Pt (Fm-3m), free-standing 0.64 nm diameter [110] nanowire, 6 atoms per repeat / RPBE on rescaled PBEsol geometries (remark: this method missed its lab check on elements' work functions) / work function Φ: 5.33 eV
layer of adsorbed Cl atoms on Si/Ti-terminated C54 TiSi$_2$(131) (lattice parameters a < b < c), 1.11 nm² surface supercell / rev-vdW-DF2 / work function at a coverage of 9.0 per nm²: 5.66 eV / average Bader charge per adsorbate at a coverage of 9.0 nm⁻²: -0.61 e / work function at a coverage of 10.0 per nm²: 5.52 eV / average Bader charge per adsorbate at a coverage of 10.0 nm⁻²: -0.62 e
F/Mo(110) with 28.6 F atoms nm⁻² adsorbed on the originally clean surface, surface unit cell of 0.84 nm² / RPBE//r2SCAN+rVV10 (remark: a rebuilt layer, which a real surface needn't reach; r2SCAN+rVV10 missed its lab check on level shifts) / WF: 6.47 eV / work function change upon surface modification: 2.09 eV
atomic aluminum overlayer on the ruthenium (0001) surface, 1.02 nm² surface supercell / rev-vdW-DF2 / work function at a coverage of 1.0 per nm²: 4.90 eV / average Bader charge per adsorbate at a coverage of 1.0 nm⁻²: 1.02 e / work function at a coverage of 9.8 per nm²: 4.57 eV / average Bader charge per adsorbate at a coverage of 9.8 nm⁻²: 0.82 e / work function at a coverage of 11.8 per nm²: 4.60 eV / average Bader charge per adsorbate at a coverage of 11.8 nm⁻²: 0.79 e
tungsten disilicide (I4/mmm), free-standing 0.68 nm thick (110) film, 3 atomic layers thick, top surface covered by an ordered fluorine overlayer at 5.6 atoms nm⁻² / DFT (r2SCAN) (remark: this method missed its lab check on elements' work functions; magnetic here, unlike the bulk, perhaps spuriously) / average work function of the top and bottom surfaces: 5.23 eV
silver (Fm-3m), free-standing 0.56 nm diameter [111] nanowire, 10 atoms/cell / PBEsol on rescaled r2SCAN geometries (remark: this method missed its lab check on elements' work functions; partly reconstructed from the ideal cut; may not be converged in k-points) / work function Φ: 4.29 eV
bare TiN(100) following bromine adsorption, 1.4 × 10¹⁴ cm⁻² Br added, surface unit cell of 0.71 nm² / rev-vdW-DF2//r2SCAN+rVV10 / WF: 4.62 eV / work function change upon surface modification: 1.43 eV
cobalt disilicide (Fm-3m), free-standing 1.23 nm thick (111) film, 12-atomic-layer slab, Si-terminated on both sides, unrelaxed spacing of 0.77 Å to the subsurface Co layer, ordered Cl adlayer of 8.2 atoms/nm² on the top surface / RPBE on rescaled r2SCAN geometries (remark: this method missed its lab check on elements' work functions) / average work function of the top and bottom surfaces: 5.31 eV
Al1 Mo3 (Pm-3n), free-standing 0.19 nm thick (100) film, 1 atomic layer, both faces Al/Mo-terminated / RPBE on rescaled r2SCAN geometries (remark: this method missed its lab check on elements' work functions) / work function Φ: 3.93 eV
layer of Cl(ads) on (Mo,N)-terminated β-Mo$_2$N(001), 1.08 nm² surface supercell / rev-vdW-DF2 (remark: a forced packing, past saturation) / work function at a coverage of 12.0 per nm²: 5.96 eV / average Bader charge per adsorbate at a coverage of 12.0 nm⁻²: -0.40 e
adlayer of MeCp on Si-terminated HfSi(210) (axes b < c < a), 1.07 nm² surface supercell / rev-vdW-DF2 / work function at a coverage of 3.7 per nm²: 3.90 eV / average Bader charge per adsorbate at a coverage of 3.7 nm⁻²: -0.56 e
pseudomorphic Nb on Pd(100), 3 monolayers / r2SCAN+rVV10 (remark: the program warned about an electronic state; the slab's magnetism may be an artefact) / WF: 4.72 eV / shortest adlayer–Pd(substrate) interatomic distance, first adlayer: 2.80 Å / q$_{Bader}$ per atom (first layer): 0.47 e / abs(μ$_{spin}$) per atom (Hirshfeld, top layer): 0.01 μB / d-band centre of the outermost atomic layer, referenced to the Fermi energy: 0.87 eV